{"compound": "WP3O9", "space_group": "Cc", "system": "at T = 300 K", "method": "r²SCAN+U", "frequency ω at which the normalized cumulative κL of 100 nm grains reaches 50% [cm-1]": 46}
{"compound": "grossular garnet Ca3Al2Si3O12", "system": "Ca vacancy", "method": "DD-RSH-CAM", "acceptor level (0/1−) above Ev [eV]": 2.33, "acceptor level (0/1−) below Ec [eV]": 6.85}